Simulation summary

Calculations on rhombohedral CaZnPH (R$\bar{3}$m) with hybrid DFT (HSE06) (remark: without LO-TO splitting) yield a top zone-centre optical mode of 1289 cm^-1.
With DFT (PBEsol), we obtain for rhombohedral barium strontium platinum germanide (BaSrPtGe) (R3m) a ρλ perpendicular to the c-axis of 33.33 10⁻¹⁶ Ω m² and a Hill-averaged Poisson ratio of 0.321.
With DFT (PBEsol), we obtain for monoclinic ordered Li$_{0.2}$K$_{0.4}$Rb$_{0.4}$F (C2/m) a softest optical mode frequency at q = 0 (negative if unstable) of -182.1 cm^-1, a mean electronic dielectric constant ε$_∞$ of 2.106 and a directionally averaged long-wavelength refractive index of 1.451.
Calculations on monoclinic ordered Ta$_{0.75}$Nb$_{0.25}$As$_{0.5}$P$_{0.5}$ (Cm) with PET-MAD-S 1.6 (machine-learned potential) yield an enthalpy of formation of -0.86 eV atom⁻¹.
With DFT (PBEsol), we obtain for Mg8SnGe3 (Pm-3m) a volume of 22.4 Å³ per atom.
With hybrid DFT (HSE06), we obtain for tetragonal BaTa$_2$O$_6$ (barium metatantalate) (P4/mmm) a calculated energy gap of 3.59 eV. In the lab, BaTa2O6 (orthorhombic) shows a band gap of 4.1 eV.
With DFT (PBEsol), we obtain for HgCu2SiS2Se2 (Fmm2) (remark: doubtful: two programs disagree under PBEsol) a directional harmonic mean hole mass ⟨1/m$_h$*⟩⁻¹ of 0.401 m_0.
Calculations on tetragonal La$_3$In$_2$ intermetallic (I4/mmm) with optB88-vdW yield an electronic density of states near the Fermi level (within about 0.2 eV) of 1.341 states/eV per atom.
Calculations on tetragonal MoIr$_2$Cu intermetallic (I4/mmm) with hybrid DFT (HSE06) yield a volume of 13.8 Å³ per atom.
With MACE-MPA-0 (machine-learned potential), we obtain for trigonal thallium copper oxide (TlCu$_3$O$_2$) (P$\bar{3}$m1) (remark: without LO-TO splitting) a top zone-centre optical mode of 556 cm^-1.
With DFT (r2SCAN), we obtain for BSiPN4 (R3) a directional harmonic mean hole mass ⟨1/m$_h$*⟩⁻¹ of 1.158 m_0.
With DFT (r2SCAN), we obtain for cubic HfRuCoGa intermetallic (F$\bar{4}$3m) a softest optical mode frequency at q = 0 (negative if unstable) of 183.9 cm^-1.
Calculations on BiOF (P63mc) with hybrid DFT (HSE06) yield a calculated energy gap of 3.98 eV. In experiments on BiOF (P4/nmm), the band gap is 3.6 eV (direct).
Calculations on monoclinic ordered ZrTa$_{0.5}$Nb$_{0.5}$O$_4$F (P2) with DFT (PBEsol) yield a mean electronic dielectric constant ε$_∞$ of 4.587 and a directionally averaged long-wavelength refractive index of 2.142.
With CAM-B3LYP, we obtain for rhombohedral cesium indium oxide (CsInO$_2$) (R$\bar{3}$m) a calculated energy gap of 6.62 eV.
With HSEsol, we obtain for hexagonal ZrAl$_2$ (zirconium dialuminide) (P6/mmm) (uniaxial [1$\bar{1}$00] strain of -4.5%) an electronic density of states near the Fermi level (within about 0.2 eV) of 0.261 states/eV per atom, an avg. Fermi velocity v$_F$ of 8.831 10⁵ m/s and a uniaxial stress (+ tensile, − compressive) of -7.837 GPa.
With DFT (r2SCAN), we obtain for tetragonal Ti$_4$Fe intermetallic (I4/m) ((001) biaxial strain, ε = +0.8%) an electronic density of states near the Fermi level (within about 0.2 eV) of 1.208 states/eV per atom, a strain energy of 1.547 meV/atom and a mean in-plane stress σ$_∥$ (positive = tensile) of 2.033 GPa.
With DFT (PBEsol), we obtain for tetragonal PtNi$_4$ intermetallic (I4/m) a net spin moment of 0.58 μ_B/atom.
Calculations on tetragonal hafnium niobium nitride (HfNb$_2$N) (P4/nmm) with DFT (r2SCAN) yield a softest optical mode frequency at q = 0 (negative if unstable) of 69.84 cm^-1.
With r2SCAN+rVV10, we obtain for monoclinic Cd$_3$Hg$_3$Se$_2$Te$_4$ (Cm) a volume of 32.5 Å³ per atom.
With hybrid DFT (HSE06), we obtain for trigonal Cd$_3$Zn$_3$SeTe$_5$ (P3m1) (at p = 2 GPa) (remark: without LO-TO splitting) a top zone-centre optical mode of 228 cm^-1.
Calculations on trigonal Hf$_6$N$_2$O (P$\bar{3}$1m) (at p = 2.5 GPa) with HISS yield a volume of 15.1 Å³ per atom.
With optPBE-vdW, we obtain for rhombohedral Hf$_2$V$_3$Co intermetallic (R$\bar{3}$m) (uniaxial [11$\bar{2}$0] strain of -1%) an electronic density of states near the Fermi level (within about 0.2 eV) of 0.869 states/eV per atom, a strain energy of 0.706 meV/atom and a uniaxial stress (+ tensile, − compressive) of -1.349 GPa.
Calculations on Pb2BiNbO6 (P4/mmm) with DFT (r2SCAN) (remark: without LO-TO splitting) yield a top zone-centre optical mode of 709 cm^-1.
Calculations on monoclinic manganese rhenium iron boride (Mn$_2$ReFeB$_4$) (Pm) with PBEsol+SOC yield a net spin moment of 0.73 μ_B/atom.
With N12, we obtain for monoclinic ordered Cd$_{0.4}$Hg$_{0.6}$S$_{0.2}$Te$_{0.8}$ (Cm) (uniaxial [010] strain of -0.8%) (remark: without LO-TO splitting) a top zone-centre optical mode of 249 cm^-1.
Calculations on rhombohedral Pb$_3$SnSe$_3$Te (R3m) (-3% (0001) biaxial strain, out-of-plane dimension fixed) with PET-OMat-S (machine-learned potential) yield a strain energy of 17.10 meV/atom and a mean in-plane stress σ$_∥$ (positive = tensile) of -3.178 GPa.
With DFT (PBEsol), we obtain for tetragonal HfTiSn intermetallic (I4mm) an electrical resistivity at 300 K of 57.3 μΩ-cm.
With vdW-DF3-opt1, we obtain for tetragonal Na$_2$NbO$_3$F (I4mm) a directional harmonic mean hole mass ⟨1/m$_h$*⟩⁻¹ of 1.645 m_0.
Calculations on tetragonal Si$_3$Ge$_2$Sn (I$\bar{4}$m2) (uniaxial [001] strain of +1.2%) with hybrid DFT (HSE06) yield a calculated smallest direct gap of 0.830 eV.
Calculations on hexagonal titanium rhodium platinum germanide (Ti$_2$RhPtGe$_2$) (P$\bar{6}$m2) with DFT (PBEsol) yield a c$_{33}$ of 242.6 GPa, a c$_{44}$ of 35.71 GPa, a Hill-averaged Poisson ratio of 0.361, a polycrystalline longitudinal sound velocity of 5.117 km/s, a polycrystalline shear wave velocity of 2.389 km/s and a θ$_D$ from elastic constants of 326.9 K.
Calculations on wurtzite cadmium(II) oxide (wurtzite-type initial configuration) with DFT (PBEsol) yield an enthalpy of formation of -1.01 eV atom⁻¹. Experiment gives CdO (NaCl structure, Fm-3m) a formation enthalpy of -61 kcal/mol.